First-principles data

- orthorhombic Cu2 Ge1 Se4 Sr1 (No. 40): r²SCAN second-order elastic constant C44 19.9 GPa, second-order elastic constant C55 26.5 GPa, second-order elastic constant C66 22.1 GPa
- monoclinic Ir1 Ni3 Rh4 (No. 12): r²SCAN second-order elastic constant C46 2.3 GPa
- triclinic Ni1 Se5 Zn4 (No. 1): r²SCAN second-order elastic constant C44 29.4 GPa, second-order elastic constant C55 34.1 GPa, second-order elastic constant C66 22.0 GPa, second-order elastic constant C14 14.2 GPa, second-order elastic constant C15 2.6 GPa, second-order elastic constant C16 -2.7 GPa
- neltnerite (CaMn6SiO12): r2SCAN+U second-order elastic constant C11 277 GPa, second-order elastic constant C12 130 GPa, second-order elastic constant C13 127 GPa, second-order elastic constant C33 307 GPa, second-order elastic constant C44 65.4 GPa, second-order elastic constant C66 36.7 GPa
- triclinic C12H26Br2CaN6O8 (No. 2): r2SCAN+rVV10 second-order elastic constant C45 5.3 GPa, second-order elastic constant C46 -3.5 GPa, second-order elastic constant C56 -1.7 GPa
- cubic Hf1 Ir1 Rh1 Sc1 (No. 216): r²SCAN second-order elastic constant C11 192 GPa, second-order elastic constant C12 182 GPa, second-order elastic constant C44 71.6 GPa
- monoclinic Ge1 P7 (No. 14): r²SCAN second-order elastic constant C11 160 GPa, second-order elastic constant C12 5.2 GPa, second-order elastic constant C13 7.3 GPa, second-order elastic constant C22 45.4 GPa, second-order elastic constant C23 14.3 GPa, second-order elastic constant C33 49.9 GPa
- triclinic Sc1 Sn1 Zr3 (No. 2): r²SCAN second-order elastic constant C45 -5.2 GPa, second-order elastic constant C46 -5.2 GPa, second-order elastic constant C56 -4.5 GPa
- monoclinic Ca1 Fe1 Si2 (No. 11): r²SCAN second-order elastic constant C44 81.8 GPa, second-order elastic constant C55 41.7 GPa, second-order elastic constant C66 71.6 GPa, second-order elastic constant C15 -4.9 GPa, second-order elastic constant C25 9.5 GPa, second-order elastic constant C35 -11.3 GPa
- brownmillerite Sr2MnAlO5: r2SCAN+U second-order elastic constant C11 165 GPa, second-order elastic constant C12 105 GPa, second-order elastic constant C13 95.2 GPa, second-order elastic constant C22 219 GPa, second-order elastic constant C23 73.4 GPa, second-order elastic constant C33 244 GPa
- trigonal Ag1 Mo1 O6 Ta1 (No. 163): r²SCAN second-order elastic constant C11 222 GPa, second-order elastic constant C12 147 GPa, second-order elastic constant C13 36.9 GPa, second-order elastic constant C33 69.0 GPa, second-order elastic constant C44 15.1 GPa, second-order elastic constant C15 1.1 GPa
- orthorhombic Cu3 S2 Se2 V1 (No. 35): r²SCAN second-order elastic constant C11 83.1 GPa, second-order elastic constant C12 33.1 GPa, second-order elastic constant C13 19.9 GPa, second-order elastic constant C22 74.1 GPa, second-order elastic constant C23 20.0 GPa, second-order elastic constant C33 88.5 GPa
- AgMgGaTe3 (Cm): r2SCAN+rVV10 second-order elastic constant C46 -4.8 GPa
- tetragonal In1 La2 Ni1 (No. 123): r²SCAN second-order elastic constant C11 79.4 GPa, second-order elastic constant C12 34.0 GPa, second-order elastic constant C13 48.8 GPa, second-order elastic constant C33 76.9 GPa, second-order elastic constant C44 16.3 GPa, second-order elastic constant C66 15.5 GPa
- monoclinic Al5 Au1 Ti6 (No. 10): r²SCAN second-order elastic constant C11 254 GPa, second-order elastic constant C12 70.2 GPa, second-order elastic constant C13 46.0 GPa, second-order elastic constant C22 228 GPa, second-order elastic constant C23 59.1 GPa, second-order elastic constant C33 263 GPa
- monoclinic Br1 C1 Gd1 (No. 12): r2SCAN+rVV10 second-order elastic constant C44 8.0 GPa, second-order elastic constant C55 10.3 GPa, second-order elastic constant C66 23.3 GPa, second-order elastic constant C15 -2.1 GPa, second-order elastic constant C25 0.9 GPa, second-order elastic constant C35 0.3 GPa